Calculated properties

| Crystal | Symmetry | System | Theory | Remark | Result |
|---|---|---|---|---|---|
| ordered Hf<sub>0.5</sub>Zr<sub>0.5</sub>O<sub>2</sub> | Pc | Sc<sub>Hf</sub>–H<sub>i</sub>, polar orthorhombic phase, Hf and Zr in alternate (001) planes, charge 0, atom: Sc with 7 O at 2.10 to 2.27 Å and 1 H at 2.37 Å, part of the defect | r²SCAN ΔSCF | such values missed their lab check, which had only other elements | Sc 2p core-level binding energy shift relative to substitutional Sc on the Hf site in charge state -1 0.19 eV; initial-state Sc 2p binding-energy shift with respect to the Sc_Hf defect with charge -1 0.16 eV; final-state screening term in ΔE<sub>B</sub>(Sc 2p) relative to Sc_Hf(q = -1) 0.03 eV |
| zinc-blende InP | - | O<sub>P</sub>–P<sub>In</sub>, defect charge +1, point group C3v | RPBE at r²SCAN's lattice | further local modes may be missing | mean bond length d_O–In from the defect O to its 3 nearest In atoms (64-atom host supercell, 1×1×1 k-mesh) 2.188 Å; mean separation of the defect's phosphorus atom from 3 neighbouring phosphorus atoms in a cell of 64 lattice sites sampled at one k-point 2.274 Å |
| O interstitial close to the Si(001)/Si<sub>2</sub>N<sub>2</sub>O interface | - | 1.8 Å into Si from interface 2, 2 Si bonds at q = 0, 2 Si bonds at q = -2 | HSE | one site in one model; this method missed its lab check | spacing of the (q/q−1) and (q+1/q) charge transition levels, U_eff = ε(q/q−1) − ε(q+1/q), at q = -1 -3.04 eV |
| amorphous Ga-Zn mixed oxide with a molar Ga-to-Zn ratio of 1:5 | - | O atom (bonded to 5 Zn at 2.01 to 2.13 Å), defect-free, melt-quenched sample 3 | LAK on r²SCAN geometries | such values missed their lab check; a learned potential made the glass | ¹⁷O QCC (C_Q) 2.34 MHz |
| atomic F adsorbed on Al/Cu-terminated θ-CuAl2(101) | - | - | detailed balance with unit sticking on optB88-vdW//rev-vdW-DF2 | the same calculation in rev-vdW-DF2 missed its lab check on binding energies | base-10 logarithm of the desorption rate constant in s⁻¹ at 200 °C -43.5; base-10 logarithm of the desorption rate constant in s⁻¹ at 300 °C -33.4; base-10 logarithm of the desorption rate constant in s⁻¹ at 400 °C -26.4 |
| pristine copper (100) substrate | - | N atom (in C2H6N; bonded to 2 C, and to 2 Cu of the surface) of the adsorbed product of the step Ti(NMe2)4 → Ti(NMe2)3* + NMe2*, θ = 0.99 nm⁻² | r²SCAN ΔSCF on r²SCAN+rVV10 geometries | not checked against measurements; the product may have lower forms | N 1s BE shift vs. N bonded to 2 C and Ti in Ti(NMe2)4(g) (adsorbate-free surface WF added) -0.43 eV; initial-state part of the N 1s shift (relative to N bonded to 2 C and Ti in gaseous Ti(NMe2)4, after adding the adsorbate-free surface's work function) 1.81 eV; final-state (screening) part of the N 1s shift (relative to N bonded to 2 C and Ti in gaseous Ti(NMe2)4, after adding the adsorbate-free surface's work function) -2.24 eV |
| an O vacancy near the interface of amorphous SiO2 on β-Ga2O3(-201) | - | 0.4 Å into the amorphous SiO2 from interface 2, at a site bonded to 2 Ga + 1 Si | HSE | one site in one model | net spin polarization N↑ − N↓ in charge state +1 1 Bohr magnetons; minimum cross-vacancy Si-Ga distance, q = +1 3.21 Å; maximum Hirshfeld spin moment on a single atom (Ga), charge state +1 0.63 Bohr magnetons |
| interstitial O near the a-Al<sub>2</sub>O<sub>3</sub>/a-InGaZnO<sub>4</sub> interface | - | within amorphous InGaZnO<sub>4</sub>, 4.4 Å off interface 1, attached to 2 O in charge state q = +2, to 2 Ga and 1 Zn in charge state q = -2 | HSE | one site in one model; a metastable level; includes a wider rearrangement of the stack; its depth differs with its charge; this method missed its lab check; includes rebonding | ΔQ between the relaxed geometries of charge states +2 and +1 26.1 amu^½ Å |
| hydroxylated monoclinic ZrO<sub>2</sub> (-111) facet with 4.5 μ-OH groups per nm² | - | surface Zr atom (bonded to 8 O; 1.9 Å below the adsorbate-free surface's top heavy atom) beside intact adsorbed BF3, θ = 0.75 nm⁻² | HSE06 ΔSCF on r²SCAN+rVV10 geometries | its lab check passed, but had no case like this; its calibration, in a metal, may not carry over; a bond of the surface opens; less sure for a transition metal in a compound | binding energy E<sub>b</sub> of the zirconium 3d5/2 level with respect to the vacuum level of the surface without adsorbates (calibrated to one measured line) 186.38 eV |
| amorphous phase of In-Ga-Zn-O with 3:1:2 cation stoichiometry | - | O atom (bonded to 5 In; to 4 In without the defect; 2.82 Å from the defect) at an O vacancy (charge 0; the missing O was bonded to 4 In; nearest metals In at 2.0 Å, In at 2.1 Å, In at 2.2 Å, In at 2.6 Å and Ga at 3.5 Å) | r²SCAN | such values missed their lab check; a learned potential made the glass; includes a lasting rearrangement of the glass | ¹⁷O QCC (C_Q) 1.43 MHz; η<sub>Q</sub> 0.88 |
| amorphous In-Zn mixed oxide with a molar In-to-Zn ratio of 1:1 | - | O atom (bonded to 2 In and 3 Zn; 3.11 Å from the defect) at an O vacancy with one H 4.2 Å away (charge +1; as H on metal; the missing O was bonded to 3 In and 1 Zn; the metals nearest to the vacant site are In at 2.0 Å, In at 2.3 Å, In at 2.5 Å, Zn at 2.6 Å and Zn at 2.6 Å) | HSE06 on r²SCAN geometries | such values missed their lab check; a learned potential made the glass | ¹⁷O QCC (C_Q) 0.76 MHz |
| one O atom on free-standing graphene with a divacancy whose 4 rim atoms each carry one H | - | - | rev-vdW-DF2 on r²SCAN+rVV10 geometries | r2SCAN+rVV10 missed the one such barrier measured; a trap on the path costs more to leave; only between two bound sites, not for getting free; partly strain, at r2SCAN+rVV10's lattice constant | barrier to cross the sheet from the site where it first adsorbs 0.91 eV |
| reaction CoCl<sub>2</sub>* → CoCl* + Cl* on Si-terminated CoSi<sub>2</sub>(111) precovered with 9.0 Cl per nm² | - | A = 1.12 nm² | harmonic transition-state theory on optB88-vdW//rev-vdW-DF2 | the same calculation in rev-vdW-DF2 missed its lab check on clean surfaces' barriers; the surface itself rearranges; the layer rearranges into a higher form than its reference, and a lower one may exist; an adsorbed state may be short-lived; the saddle has no imaginary mode on a rigid slab; may include a further rebuilding of the surface; the saddle is mainly another motion than the bond's breaking | log10(k<sub>1</sub>/s⁻¹), forward step, T = 200 °C 3.7; log10(k<sub>1</sub>/s⁻¹), forward step, T = 300 °C 5.2; log10(k<sub>1</sub>/s⁻¹), forward step, T = 400 °C 6.3 |
| gas-phase dissociative ionization e⁻ + Zr(NCO)(NMe2)3 → Zr(NCO)(NMe2)2 + NMe2⁺ (rearranged) + 2 e⁻ | - | - | r²SCAN-D4//ωB97X-D3(BJ) | not checked against measurements | 0 K thermochemical threshold energy 9.61 eV |
| additional iridium atom in the amorphous Sc<sub>2</sub>O<sub>3</sub> matrix | - | defect charge +2, E<sub>F</sub> at mid-gap, mean over cells (lowest-energy site in each) | r²SCAN+rVV10 on r²SCAN geometries | not checked against measurements; a learned potential made the glass | E<sub>sol</sub> vs. bulk Ir 3.03 eV; insertion energy relative to an isolated Ir atom -4.55 eV |
| the reaction SiOC(CH3)(CHC(CH3)(O))* → acac* + Si* on Ir(100) | - | acac: acetylacetonate | optB88-vdW//rev-vdW-DF2 | not checked against measurements | reaction energy for separately adsorbed reactants and products -0.26 eV |
| low-density amorphous InGaZnO<sub>4</sub> (4.75 g/cm³) | - | O atom (neighbours Zn at 2.01 Å (which has 4 O), Zn at 2.02 Å (4 O), In at 2.09 Å (6 O), In at 2.57 Å (6 O)), pristine, quenched model 7, 1 eV broadening, energies calibrated against the measured ZnO peak | LAK with a full core hole on r²SCAN geometries | such values missed their lab check; a learned potential made the glass | O K-edge absorption onset at a cross section of 0.25 Mb 531.35 eV; spectral centroid E<sub>c</sub> of the oxygen K-edge absorption in the range 528 to 548 eV 538.02 eV; 1st peak energy in O K-XANES (of 2 peaks) 534.1 eV; photon energy of O K-edge absorption peak 2 of 2 540.7 eV |
| C | Fd-3m | O on C's site at the perfect 60° dislocation, Burgers vector 1/2⟨110⟩, line along ⟨110⟩, glide plane (111), core structure: glide set, with a 5/7 ring and its core atoms paired along the line, one defect per 10.1 Å of line | HSE06 on r²SCAN geometries | not checked against measurements | lowest-formation-energy charge state in the dislocation core, E<sub>F</sub> at midgap 0.00 e; most stable charge state in the bulk with the Fermi level at mid-gap 0.00 e; Fermi level above the bulk VBM at which the defect at the core changes between charge states +1 and 0 1.39 eV; Fermi level above the bulk VBM at which the defect at the core changes between charge states 0 and -1 3.42 eV; charge transition level ε(+2/+1) in the bulk, relative to the VBM 0.30 eV; charge transition level ε(+1/0) in the bulk, relative to the VBM 2.06 eV |
| tetragonal SrTiO<sub>3</sub> | I4/mcm | point defect Cr<sub>Ti</sub>, charge +1, spin 1/2, about C1 symmetry, nucleus: Ti with 6 O at 1.83 to 2.09 Å, 3.94 Å from the atom with the most spin | DD-PBE0 on HSE06 geometries | some of the distortion may be the host's own | local spin population from Voronoi analysis 0.001 electrons |
| H-terminated Ge(100)-(2×1), one H per dimer atom, after substituting F for 1.6 H per nm² | - | cell area 1.28 nm² | HSE06//r²SCAN+rVV10 | r2SCAN+rVV10 missed its lab check on level shifts | energy of the highest occupied electronic state in the slab's upper half, with the vacuum level at zero -5.70 eV; vacuum-referenced CBM projected on the upper half of the slab -3.93 eV |
| bare CoO(100) surface | - | reaction Co(CF3COO)2* + 2 H* (on O) → Co vacancy holding 2 H + Co(CF3COO)2(g) at a top Co atom (originally bonded to 5 O), cell area 1.42 nm² | rev-vdW-DF2//r²SCAN+rVV10 | not checked against measurements; a structure isn't fully relaxed; includes a rearrangement of the surface; its electronic state is in doubt | energy required for desorption of the etch product 3.44 eV |
| gaseous InFCl2 | - | name: dichlorofluoroindium | binary-encounter-Bethe (BEB) theory on G0W0 levels//ωB97X-D3(BJ) | not checked against measurements | Maxwellian electron-impact ionization rate coefficient at T<sub>e</sub> = 2 eV 1.3e-16 m³/s; Maxwellian electron-impact ionization rate coefficient at T<sub>e</sub> = 3 eV 1.5e-15 m³/s; Maxwellian electron-impact ionization rate coefficient at T<sub>e</sub> = 5 eV 1.2e-14 m³/s; Maxwellian electron-impact ionization rate coefficient at T<sub>e</sub> = 10 eV 6.9e-14 m³/s |
| Ti<sub>2</sub>N | P4<sub>2</sub>/mnm | bismuth diffusion via vacancies, substitutional on the Ti site, paired with V_Ti | r²SCAN | not checked against measurements; the host rearranges differently round the pair and the lone vacancy | impurity–vacancy binding energy (positive if attractive) 2.91 eV |
| two O-for-Se substitutions on adjacent sites of one Se plane in free-standing 2H-phase monolayer MoSe<sub>2</sub> | - | - | dielectric-dependent range-separated hybrid r²SCAN | - | stable charge state at midgap Fermi level 0.00 e; only stable charge state q 0.00 e |